Compound	Case	Method	Remark	Result
(111) surface of silicon with one Cl atop every top-layer Si atom	etch step Cl2(g) → Cl (held as an anion, near the surface but with no covalent bond to it) + Cl (on its neighbour Si and a further Si), with the surface's Si-Si parted (the first reaction of Cl2 near the Si-Si back bond of (*Si)3SiCl), cell area 1.15 nm²	HSE06-D3(BJ)//r²SCAN+rVV10	not checked against measurements	ΔE_ads before reaction (negative if bound) -0.16 eV; product energy with respect to the separated reactants 1.49 eV
hydroxylated (0001) surface of α-quartz SiO2 with 9.7 geminal Si-OH groups per nm²	etch step (*O)2SiF2 + COF2(g) → (*O)SiF3 + *OCOF (COF2 breaking the Si-O back bond), in-plane cell area of 1.44 nm²	HSE06-D3(BJ)//r²SCAN+rVV10 with a ωB97M-V cluster correction	not checked against measurements	ΔE_ads prior to reaction (< 0 when bound) -0.36 eV; energy of reaction (infinitely separated reactants to product) 0.75 eV
beta-Si3N4 (0001) surface, 6.0 NH2/nm² + 6.0 NH/nm²	reaction N-SiH2(NHtBu)* + NH3 → N-SiH2(NH2)* + tBuNH2 (co-reactant's ligand exchange; following N-H* + SiH2(NHtBu)2 → N-SiH2(NHtBu)* + tBuNH2; the grafted Si is bonded to one NH of the surface), surface supercell of 1.50 nm²	HSE06-D3(BJ)//r²SCAN+rVV10	not checked against measurements	adsorption energy of the reactant before it reacts (negative values mean binding) -0.38 eV; energy of reaction between isolated reactants and isolated products 0.11 eV; E_rxn with the gaseous product still adsorbed, relative to the separated reactants -0.47 eV; desorption energy of the gaseous product 0.58 eV
Si0.5Ge0.5(100) 2×1 with a single Cl bonded to each dimer atom	etch step (*Si)SiCl3 + Cl(g) → *Si• + SiCl4(g) (Cl• breaking the last Si-Si back bond; once the site has reacted with 2 Cl2), cell area 1.22 nm²	r²SCAN+rVV10	not checked against measurements; includes the strain of a crowded layer; one random arrangement of the alloy; without the halogen atom's spin-orbit coupling	ΔE_ads before reaction (negative if bound) -0.39 eV